Simulation summary

AgAlTeSe [I212121]
functional: r2SCAN+rVV10
magnetization M: 0.00 μB/atom

coesite (SiO2)
functional: r2SCAN
magnetization M: 0.00 μB/atom

trigonal GeSe2 [P-3m1]
functional: r2SCAN+rVV10
magnetization M: 0.00 μB/atom

beta-KrF2 [P4_2/mnm]
functional: r2SCAN+rVV10
magnetization M: 0.00 μB/atom

orthorhombic GaDyO3 [Fddd]
functional: r2SCAN
remark: 4f moments left out
magnetization M: 0.00 μB/atom

hexagonal RuFeP [P-62m]
functional: r2SCAN
magnetization M: 0.00 μB/atom

cubic Pb26RbSe26F [Fm-3m]
functional: HSEsol
magnetization M: 0.00 μB/atom

orthorhombic RbSbS3 [Pbcm]
functional: r2SCAN+rVV10
magnetization M: 0.00 μB/atom

cubic InNiZrLi [F-43m]
functional: r2SCAN
magnetization M: 0.00 μB/atom

TiW2O6 [Pbcn]
functional: r2SCAN
magnetization M: 0.00 μB/atom

ScInI6 [P-31m]
functional: r2SCAN
magnetization M: 0.00 μB/atom

orthorhombic LuLaO3 [Pnma]
functional: HSE06
magnetization M: 0.00 μB/atom

rhombohedral SbB3O6 [R3]
functional: r2SCAN
magnetization M: 0.00 μB/atom

PtSbTe [P213]
functional: r2SCAN+rVV10
magnetization M: 0.00 μB/atom

orthorhombic Mo2ZrMnMg2Sr2Ba4O18 [Immm]
functional: r2SCAN+U
magnetization M: 0.00 μB/atom

GaB4As5 [I-4m2]
functional: r2SCAN+rVV10
magnetization M: 0.00 μB/atom

hexagonal Co6ScGe6 [P6/mmm]
functional: r2SCAN
remark: the magnetic order is undecided
magnetization M: 0.00 μB/atom

rhombohedral VTiC [R-3m]
functional: r2SCAN
magnetization M: 0.00 μB/atom

AlNbCl8 [C2/m]
functional: r2SCAN+rVV10
magnetization M: 0.00 μB/atom

triclinic Mo5MnY18O36 [P-1]
functional: r2SCAN+U
remark: the magnetic order is undecided
magnetization M: 0.12 μB/atom

double perovskite ScNaCs2Cl6
functional: r2SCAN
magnetization M: 0.00 μB/atom

hexagonal PtY [P6_3/mmc]
functional: PBEsol
magnetization M: 0.00 μB/atom

orthorhombic NiZn2O4 [Cmmm]
functional: r2SCAN
magnetization M: 0.11 μB/atom

K2Na6Mg7ZnH24 [R-3]
functional: r2SCAN
magnetization M: 0.00 μB/atom

monoclinic Tc6Ca5O24 [C2]
functional: HSE06
remark: the magnetic order is undecided
magnetization M: 0.06 μB/atom

Cs3Hf6Zr4C5O10 [Cmcm]
functional: r2SCAN
magnetization M: 0.00 μB/atom

orthorhombic Sn3Tl5La2 [Cmmm]
functional: r2SCAN
magnetization M: 0.00 μB/atom

MgTe [Pnnm]
functional: r2SCAN
magnetization M: 0.00 μB/atom

orthorhombic AgDyBaSe3 [Cmcm]
functional: r2SCAN
remark: 4f moments left out
magnetization M: 0.00 μB/atom

orthorhombic Au3CuPa2 [Imm2]
functional: r2SCAN
magnetization M: 0.00 μB/atom

orthorhombic HfS2 [Pnma]
functional: r2SCAN+rVV10
magnetization M: 0.00 μB/atom

Gd12Al16Si3O48 [R3]
functional: r2SCAN
remark: the magnetic order is undecided
magnetization M: 0.18 μB/atom